Relaxed structures from a DFT study of the reaction MoCp(CO)2(NO)* + O* → Mo(CO)2(NO)* + cyclo[CH(O)CHCHCHCH]* on Mo(110) precovered with 11.4 O per nm²

They can include metastable forms and reference structures, such as a clean host or a free molecule. Learned potentials proposed many of the starting structures, and made any amorphous part.

A slab (Mo100O20), relaxed in rev-vdW-DF2 with the first 50 atoms held:
120
Lattice="13.6343 0 0 -4.5448 12.8545 0 0 0 25" pbc="T T F"
Mo 0 0 6
Mo 2.727 0 6
Mo 5.454 0 6
Mo 8.181 0 6
Mo 10.907 0 6
Mo -0.909 2.571 6
Mo 1.818 2.571 6
Mo 4.545 2.571 6
Mo 7.272 2.571 6
Mo 9.998 2.571 6
Mo -1.818 5.142 6
Mo 0.909 5.142 6
Mo 3.636 5.142 6
Mo 6.363 5.142 6
Mo 9.089 5.142 6
Mo -2.727 7.713 6
Mo 0 7.713 6
Mo 2.727 7.713 6
Mo 5.454 7.713 6
Mo 8.181 7.713 6
Mo -3.636 10.284 6
Mo -0.909 10.284 6
Mo 1.818 10.284 6
Mo 4.545 10.284 6
Mo 7.272 10.284 6
Mo 0.909 1.286 8.226
Mo 3.636 1.286 8.226
Mo 6.363 1.286 8.226
Mo 9.089 1.286 8.226
Mo 11.816 1.286 8.226
Mo 0 3.856 8.226
Mo 2.727 3.856 8.226
Mo 5.454 3.856 8.226
Mo 8.181 3.856 8.226
Mo 10.907 3.856 8.226
Mo -0.909 6.427 8.226
Mo 1.818 6.427 8.226
Mo 4.545 6.427 8.226
Mo 7.272 6.427 8.226
Mo 9.999 6.427 8.226
Mo -1.818 8.998 8.226
Mo 0.909 8.998 8.226
Mo 3.636 8.998 8.226
Mo 6.363 8.998 8.226
Mo 9.089 8.998 8.226
Mo -2.727 11.569 8.226
Mo 0 11.569 8.226
Mo 2.727 11.569 8.226
Mo 5.454 11.569 8.226
Mo 8.181 11.569 8.226
Mo 5.408 0.029 10.439
Mo 6.349 5.228 10.433
Mo 2.692 7.746 10.444
Mo 5.449 7.803 10.425
Mo -0.913 10.239 10.406
Mo 1.773 10.309 10.431
Mo 9.989 10.284 10.441
Mo 9.064 12.851 10.44
Mo 10.872 0.018 10.467
Mo 8.118 0.052 10.476
Mo 1.831 2.554 10.532
Mo 4.488 2.607 10.474
Mo 7.235 2.639 10.456
Mo 9.975 2.587 10.47
Mo 12.717 2.553 10.461
Mo 0.932 5.126 10.524
Mo 11.818 5.121 10.469
Mo 3.607 5.194 10.456
Mo 9.088 5.164 10.466
Mo -2.724 7.706 10.456
Mo 0.005 7.687 10.452
Mo 8.187 7.751 10.462
Mo 4.488 10.346 10.474
Mo 7.245 10.324 10.455
Mo -1.829 12.817 10.482
Mo 6.242 1.669 12.631
Mo 5.364 4.266 12.627
Mo 4.497 6.839 12.611
Mo -1.944 8.923 12.63
Mo 0.892 8.866 12.621
Mo -0.111 11.315 12.637
Mo -2.749 11.431 12.571
Mo 2.521 11.804 12.624
Mo 0.84 1.147 12.696
Mo 11.717 1.288 12.716
Mo 8.967 1.411 12.737
Mo -0.08 3.74 12.7
Mo 10.814 3.87 12.722
Mo 8.08 4.007 12.722
Mo -0.981 6.331 12.678
Mo 9.918 6.43 12.721
Mo 7.2 6.585 12.706
Mo 8.981 8.991 12.657
Mo 6.264 9.173 12.704
Mo 3.482 9.25 12.661
Mo 8.123 11.56 12.717
Mo 5.331 11.712 12.719
Mo 3.694 0.944 12.771
Mo 1.998 6.181 12.876
Mo 2.833 3.484 12.982
O 4.628 2.651 13.695
O 3.677 5.266 13.684
O 0.871 12.805 13.65
O 0.562 7.236 13.753
O 2.312 1.778 13.942
O -0.452 2.098 13.89
O 10.413 2.243 13.909
O 7.646 2.386 13.908
O 1.38 4.465 13.894
O -1.356 4.731 13.887
O 9.52 4.829 13.924
O 6.764 4.984 13.899
O -2.265 7.4 13.859
O 8.643 7.429 13.902
O 5.87 7.544 13.89
O 7.746 9.934 13.902
O 4.844 10.05 13.869
O -3.974 12.308 13.861
O 6.791 12.504 13.904
O 3.914 12.611 13.855
